First-principles data

We ran r2SCAN molecular dynamics on the recoil ejection of SiF2(OH) from the surface of rearranged form of amorphous SiO2 with free OH, then modified (added HF: 5.5 per nm²) (kick along the outward normal to the group SiF2(OH) as a whole, which has 1 Si-O bond to the surface and whose Si lies 1.40 Å below the highest atom, 1.45 nm² cell at 0 K, one trajectory after a recoil of 14.24 eV) (remark: a learned potential made the glass) and found that its height gain of the SiF2(OH) after 10.3 fs is 0.580 Å, its height gain of the SiF2(OH) after 19.3 fs is 1.03 Å, its height gain of the SiF2(OH) after 31.3 fs is 1.55 Å, its height gain of the SiF2(OH) after 44.8 fs is 2.03 Å, its height gain of the SiF2(OH) after 62.8 fs is 2.51 Å and its height gain of the SiF2(OH) after 91.3 fs is 3.02 Å.